Computed values

formula, symmetry, system, theory, remark, result
silicon, -, "Ru_Si, ground-state configuration in each charge state", hybrid DFT (HSE06), -, "relaxation volume ΔV_rel of the 0 charge state -3.0 Å³; formation energy sensitivity to equibiaxial tensile strain in the (001) plane for the defect with charge 0, ∂E_form/∂ε 23 meV/%; dE_f/dε (uniaxial stress ∥ [110], tensile ε > 0, q = 0) 11 meV/%"
ferroelectric orthorhombic hafnia, -, "H_i–Al_Hf, ground-state configuration in each charge state", DD-r²SCAN, not checked against measurements, "relaxation volume ΔV_rel of the 0 charge state -1.1 Å³; formation energy sensitivity to equibiaxial tensile strain in the (001) plane for the defect with charge 0, ∂E_form/∂ε 42 meV/%; dE_f/dε (uniaxial stress ∥ [100], tensile ε > 0, q = 0) -55 meV/%"
tetragonal rutile tin dioxide, -, "F_O–Al_Sn, ground-state configuration in each charge state", DD-r²SCAN, not checked against measurements, "trace of the relaxation volume tensor for q = +1, E_F at the VBM -5.8 Å³; trace of the relaxation volume tensor for q = +1, E_F at the CBM 2.9 Å³"
tungsten, -, Ni_W, DFT-PBEsol, this method missed its lab check, "relaxation volume ΔV_rel -4.0 Å³; biaxial strain coefficient of the formation energy, (110) plane, tensile strain positive 93 meV/%; strain derivative of the defect formation energy under uniaxial tension along [100] 36 meV/%"
indium arsenide, "F-43m, No. 216", "Sb_In at the (111) intrinsic stacking fault, q = 0", r²SCAN (VASP), -, ΔV_rel at a site remote from the fault plane 13.3 Å³
monoclinic zirconium dioxide, "P21/c, No. 14", "C_O–C_O, ground-state configuration in each charge state", DD-r²SCAN, not checked against measurements, "trace of the relaxation volume tensor for q = +2, E_F at the VBM 2.4 Å³; trace of the relaxation volume tensor for q = +2, E_F at the CBM 3.0 Å³; strain derivative of the defect formation energy, dE_f/dε, for biaxial tension in the (001) plane, q = +2, E_F at the VBM -70 meV/%; rate of change of formation energy with axial tensile strain, stress applied along [100] only, charge +2, electron chemical potential at the valence band maximum 2 meV/%"
C, Fd-3m, "Al on C's site next to a vacancy of C, in its lowest form at each charge", hybrid DFT (HSE06), -, "trace of the relaxation volume tensor for q = -1, E_F at the VBM 4.8 Å³; trace of the relaxation volume tensor for q = -1, E_F at the CBM 3.9 Å³; strain derivative of the defect formation energy, dE_f/dε, for biaxial tension in the (001) plane, q = -1, E_F at the VBM -246 meV/%; rate of change of the formation energy with uniaxial-stress tensile strain along [110], q = -1, Fermi energy at the valence band edge, lowest value over orientations -245 meV/%; formation energy change per unit tensile strain under [110] uniaxial stress, highest value over orientations, q = -1, E_F at the valence band maximum 1 meV/%"
IGZO, "P2/m, No. 10", "O_i–H_i, cation-ordered supercell, global-minimum configuration found per charge state", DFT (r2SCAN), not checked against measurements, "trace of the relaxation volume tensor for q = -1, E_F at the VBM 12.4 Å³; trace of the relaxation volume tensor for q = -1, E_F at the CBM 9.3 Å³; strain derivative of the defect formation energy, dE_f/dε, for biaxial tension in the (001) plane, q = -1, E_F at the VBM -252 meV/%; rate of change of formation energy with axial tensile strain, stress applied along [100] only, charge -1, electron chemical potential at the valence band maximum -64 meV/%"
aluminum, -, Zr_Al, DFT (r2SCAN), the same calculation in PBEsol missed its lab check, "relaxation volume ΔV_rel 9.2 Å³; biaxial strain coefficient of the formation energy, (111) plane, tensile strain positive -63 meV/%; strain derivative of the defect formation energy under uniaxial tension along [100] -18 meV/%"
α-quartz GeO2, P3121, "vacancy of O next to interstitial H, in its lowest form at each charge", DD-r²SCAN, not checked against measurements, "trace of the relaxation volume tensor for q = -1, E_F at the VBM -12.1 Å³; trace of the relaxation volume tensor for q = -1, E_F at the CBM -19.7 Å³; strain derivative of the defect formation energy, dE_f/dε, for biaxial tension in the (001) plane, q = -1, E_F at the VBM 25 meV/%; rate of change of the formation energy with uniaxial-stress tensile strain along [100], q = -1, Fermi energy at the valence band edge, lowest value over orientations -1 meV/%; formation energy change per unit tensile strain under [100] uniaxial stress, highest value over orientations, q = -1, E_F at the valence band maximum 15 meV/%"
beta-gallium(III) oxide, -, "V_O–F_O, most stable configuration on the diffusion path", DFT (r2SCAN), a rival form or path lies close; not checked against measurements, "trace of the relaxation volume tensor for q = +1, E_F at the VBM -2.2 Å³; trace of the relaxation volume tensor for q = +1, E_F at the CBM 5.0 Å³"
bromellite (beryllium oxide), -, "V_Be, ground-state configuration in each charge state", HSEsol, not checked against measurements, "trace of the relaxation volume tensor for q = -2, E_F at the VBM 5.1 Å³; trace of the relaxation volume tensor for q = -2, E_F at the CBM -10.8 Å³; strain derivative of the defect formation energy, dE_f/dε, for biaxial tension in the (001) plane, q = -2, E_F at the VBM -253 meV/%; rate of change of formation energy with axial tensile strain, stress applied along [100] only, charge -2, electron chemical potential at the valence band maximum -94 meV/%"
gallium nitride, -, "V_Ga–Ge_Ga, most stable configuration on the diffusion path", DFT-PBEsol, a rival form or path lies close; not checked against measurements, "trace of the relaxation volume tensor for q = -2, E_F at the VBM 1.3 Å³; trace of the relaxation volume tensor for q = -2, E_F at the CBM -9.9 Å³"
β-silicon nitride, "P63/m, No. 176", "O_i–P_Si, ground-state configuration in each charge state", DFT (r2SCAN), not checked against measurements, "trace of the relaxation volume tensor for q = -1, E_F at the VBM 2.3 Å³; trace of the relaxation volume tensor for q = -1, E_F at the CBM 0.0 Å³; strain derivative of the defect formation energy, dE_f/dε, for biaxial tension in the (001) plane, q = -1, E_F at the VBM -179 meV/%; rate of change of the formation energy with uniaxial-stress tensile strain along [100], q = -1, Fermi energy at the valence band edge, lowest value over orientations -69 meV/%; formation energy change per unit tensile strain under [100] uniaxial stress, highest value over orientations, q = -1, E_F at the valence band maximum -27 meV/%"
nickel disilicide, "Fm-3m, No. 225", Sn_Ni, DFT (r2SCAN), not checked against measurements, "relaxation volume ΔV_rel 28.0 Å³; biaxial strain coefficient of the formation energy, (001) plane, tensile strain positive -173 meV/%; strain derivative of the defect formation energy under uniaxial tension along [100] -51 meV/%"
boron nitride, "F-43m, No. 216", "V_B–O_N, ground-state configuration in each charge state", hybrid DFT (HSE06), not checked against measurements, "relaxation volume ΔV_rel of the 0 charge state 0.7 Å³; formation energy sensitivity to equibiaxial tensile strain in the (001) plane for the defect with charge 0, ∂E_form/∂ε -26 meV/%; strain derivative of the defect formation energy for uniaxial stress along [110] (tensile strain positive), charge state 0, minimum over defect orientations -42 meV/%; highest slope of formation energy vs. tensile strain among defect orientations, uniaxial stress along [110], charge 0 16 meV/%"
rhodium aluminide, "Pm-3m, No. 221", C_i, DFT (r2SCAN), -, defect relaxation volume (216-site supercell) 11.8 Å³; d_min(defect–Al) 1.85 angstrom; Bader net charge of the carbon atom forming the defect -1.77 e
4H-silicon carbide, "P63mc, No. 186", "F_C–C_Si, ground-state configuration in each charge state", hybrid DFT (HSE06), not checked against measurements, "trace of the relaxation volume tensor for q = +1, E_F at the VBM -2.8 Å³; trace of the relaxation volume tensor for q = +1, E_F at the CBM -2.4 Å³; strain derivative of the defect formation energy, dE_f/dε, for biaxial tension in the (001) plane, q = +1, E_F at the VBM -22 meV/%; rate of change of the formation energy with uniaxial-stress tensile strain along [100], q = +1, Fermi energy at the valence band edge, lowest value over orientations -38 meV/%; formation energy change per unit tensile strain under [100] uniaxial stress, highest value over orientations, q = +1, E_F at the valence band maximum 48 meV/%"
hexagonal lanthana, -, "Hf_La, ground-state configuration in each charge state", DD-r²SCAN, not checked against measurements, "trace of the relaxation volume tensor for q = -1, E_F at the VBM -2.0 Å³; trace of the relaxation volume tensor for q = -1, E_F at the CBM -2.5 Å³; strain derivative of the defect formation energy, dE_f/dε, for biaxial tension in the (001) plane, q = -1, E_F at the VBM -2 meV/%; rate of change of the formation energy with uniaxial-stress tensile strain along [100], q = -1, Fermi energy at the valence band edge, lowest value over orientations -63 meV/%; formation energy change per unit tensile strain under [100] uniaxial stress, highest value over orientations, q = -1, E_F at the valence band maximum 32 meV/%"
Ni3Si, Pm-3m, "interstitial O, most stable site, O next to 1 Si and 3 Ni", DFT (r2SCAN), "rough, from a coarse k-mesh", relaxation volume ΔV_rel 11.9 Å³
gallium arsenide, -, "O_As–O_As, ground-state configuration in each charge state", DD-r²SCAN, -, "trace of the relaxation volume tensor for q = +2, E_F at the VBM -23.5 Å³; trace of the relaxation volume tensor for q = +2, E_F at the CBM 12.8 Å³; lowest (most negative or least positive) strain derivative of the formation energy among defect orientations, (001) biaxial tension, charge state +2, Fermi level at the valence band maximum 110 meV/%; largest (most positive) strain derivative of the formation energy among defect orientations, (001) biaxial tension, charge state +2, Fermi level at the valence band maximum 134 meV/%; rate of change of the formation energy with uniaxial-stress tensile strain along [110], q = +2, Fermi energy at the valence band edge, lowest value over orientations -30 meV/%; formation energy change per unit tensile strain under [110] uniaxial stress, highest value over orientations, q = +2, E_F at the valence band maximum 138 meV/%"
α-quartz silica, -, "Nb_Si, ground-state configuration in each charge state", hybrid DFT (HSE06), not checked against measurements, "trace of the relaxation volume tensor for q = -1, E_F at the VBM 22.3 Å³; trace of the relaxation volume tensor for q = -1, E_F at the CBM 5.5 Å³"
ruthenium, "P63/mmc, No. 194", Pd_Ru, DFT (r2SCAN), -, defect relaxation volume (216-site supercell) 1.2 Å³; d_min(defect–Ru) 2.67 angstrom; Bader net charge of the palladium atom forming the defect -0.28 e
zincblende Si0.5Ge0.5, -, "Ni_i, ordered alloy, lowest-energy configuration for each charge state", hybrid DFT (HSE06), not checked against measurements, "relaxation volume ΔV_rel of the 0 charge state 5.4 Å³; formation energy sensitivity to equibiaxial tensile strain in the (001) plane for the defect with charge 0, ∂E_form/∂ε -37 meV/%; strain derivative of the defect formation energy for uniaxial stress along [110] (tensile strain positive), charge state 0, minimum over defect orientations -25 meV/%; highest slope of formation energy vs. tensile strain among defect orientations, uniaxial stress along [110], charge 0 -11 meV/%"
HfZrO4, Pc, "vacancy of O, an ordered alloy, in its lowest form at each charge", DD-r²SCAN, not checked against measurements, "relaxation volume ΔV_rel of the 0 charge state -1.8 Å³; formation energy sensitivity to equibiaxial tensile strain in the (001) plane for the defect with charge 0, ∂E_form/∂ε 8 meV/%; dE_f/dε (uniaxial stress ∥ [100], tensile ε > 0, q = 0) 9 meV/%"
CuAl2, I4/mcm, Si on Cu's site, DFT (r2SCAN), -, defect relaxation volume (192-site supercell) 4.5 Å³; d_min(defect–Cu) 2.35 angstrom; Bader net charge of the silicon atom forming the defect -2.13 e
yttrium monosilicide, "Cmcm, No. 63", Y_i, DFT (r2SCAN), -, defect relaxation volume (192-site supercell) 25.7 Å³; d_min(defect–Y) 2.63 angstrom; Bader net charge of the yttrium atom forming the defect 0.64 e
rhombohedral LaAlO3, R-3c, "vacancy of Al next to a vacancy of O, in its lowest form at each charge", DFT (r2SCAN), "rough, as the host's stress is far from linear; not checked against measurements", "trace of the relaxation volume tensor for q = -1, E_F at the VBM 3.5 Å³; trace of the relaxation volume tensor for q = -1, E_F at the CBM 4.5 Å³; strain derivative of the defect formation energy, dE_f/dε, for biaxial tension in the (001) plane, q = -1, E_F at the VBM -56 meV/%; rate of change of the formation energy with uniaxial-stress tensile strain along [100], q = -1, Fermi energy at the valence band edge, lowest value over orientations -39 meV/%; formation energy change per unit tensile strain under [100] uniaxial stress, highest value over orientations, q = -1, E_F at the valence band maximum 7 meV/%"
Ge, Fd-3m, "interstitial Ge at the 30° Shockley partial, Burgers vector 1/6⟨112⟩, line along ⟨110⟩, glide plane (111), core structure: glide set, with its core atoms paired along the line, one defect per 16.1 Å of line", DFT (r2SCAN), -, relaxation volume Ω_rel in the bulk for charge state 0 23.7 Å³
aluminum arsenide, -, "Si_Al, ground-state configuration in each charge state", hybrid DFT (HSE06), not checked against measurements, "trace of the relaxation volume tensor for q = +1, E_F at the VBM -4.3 Å³; trace of the relaxation volume tensor for q = +1, E_F at the CBM -7.7 Å³; strain derivative of the defect formation energy, dE_f/dε, for biaxial tension in the (001) plane, q = +1, E_F at the VBM 21 meV/%; rate of change of formation energy with axial tensile strain, stress applied along [110] only, charge +1, electron chemical potential at the valence band maximum 10 meV/%"
theta-TaN, P-6m2, "vanadium (V, which isn't a vacancy) on Ta's site", DFT (r2SCAN), a doubtful electronic state; not checked against measurements, "relaxation volume ΔV_rel -3.8 Å³; biaxial strain coefficient of the formation energy, (001) plane, tensile strain positive 112 meV/%; strain derivative of the defect formation energy under uniaxial tension along [100] 40 meV/%"
C54 TiSi2, Fddd, Mg on Ti's site, DFT (r2SCAN), not checked against measurements, "relaxation volume ΔV_rel 5.6 Å³; biaxial strain coefficient of the formation energy, (001) plane, tensile strain positive -50 meV/%; strain derivative of the defect formation energy under uniaxial tension along [100] -4 meV/%"